{"compound": "chalcopyrite CuAlTe2", "method": "HSE06", "net spin moment [μ_B/atom]": 0.00}
{"compound": "GaCrO3", "space_group": "R-3", "method": "r2SCAN", "net spin moment [μ_B/atom]": 0.00}
{"compound": "BaSrHfZrO6", "space_group": "F-43m", "method": "PBE0", "net spin moment [μ_B/atom]": 0.00}
{"compound": "Sc2BiTe", "space_group": "R-3m", "method": "r2SCAN", "net spin moment [μ_B/atom]": 0.00}
{"compound": "Ca3ZnAl", "space_group": "Cmcm", "method": "vdW-DF-cx", "net spin moment [μ_B/atom]": 0.00}
{"compound": "Rb2DyP5O15", "space_group": "Cc", "method": "r2SCAN", "remark": "4f moments left out", "net spin moment [μ_B/atom]": 0.00}
{"compound": "La2Rh3Bi2", "space_group": "Pmmn", "method": "r²SCAN+rVV10", "net spin moment [μ_B/atom]": 0.00}
{"compound": "SrLuCuSe3", "space_group": "Cmcm", "method": "r2SCAN", "net spin moment [μ_B/atom]": 0.00}
{"compound": "Ho2CdH2", "space_group": "I4/mmm", "method": "r2SCAN", "remark": "4f moments left out", "net spin moment [μ_B/atom]": 0.00}
{"compound": "spinel HgIn2S4", "method": "r2SCAN", "net spin moment [μ_B/atom]": 0.00}
{"compound": "RbSc5Te8", "space_group": "C2/m", "method": "r²SCAN+rVV10", "net spin moment [μ_B/atom]": 0.00}
{"compound": "Ba5Bi3O", "space_group": "Fmmm", "method": "r2SCAN", "net spin moment [μ_B/atom]": 0.00}
{"compound": "RuIn3", "space_group": "P42/mnm", "method": "r2SCAN", "net spin moment [μ_B/atom]": 0.00}
{"compound": "La2ZnO4", "space_group": "Cmce", "method": "HSEsol", "net spin moment [μ_B/atom]": 0.00}
{"compound": "Sc4ZrN5", "space_group": "Immm", "method": "r2SCAN", "net spin moment [μ_B/atom]": 0.00}
{"compound": "CsAuSe", "space_group": "Cmcm", "method": "rev-vdW-DF2", "net spin moment [μ_B/atom]": 0.00}
{"compound": "Cs2Cu2ZrSe4", "space_group": "C222", "method": "r²SCAN+rVV10", "net spin moment [μ_B/atom]": 0.00}
{"compound": "Tl3CuBr6", "space_group": "P21/c", "method": "r²SCAN+rVV10", "net spin moment [μ_B/atom]": 0.00}
{"compound": "Gd2S3-type Sc2O3", "method": "r2SCAN", "net spin moment [μ_B/atom]": 0.00}
{"compound": "BaPdAs", "space_group": "P213", "method": "r2SCAN", "net spin moment [μ_B/atom]": 0.00}
{"compound": "Fe6Co", "space_group": "R-3m", "method": "r2SCAN", "net spin moment [μ_B/atom]": 2.50}
{"compound": "Al4GeSb2Te", "space_group": "I-42m", "method": "HSE06+D3", "net spin moment [μ_B/atom]": 0.00}
{"compound": "skutterudite IrP3", "method": "r2SCAN", "net spin moment [μ_B/atom]": 0.00}
{"compound": "NiPdTe", "space_group": "P4/nmm", "method": "r²SCAN+rVV10", "net spin moment [μ_B/atom]": 0.00}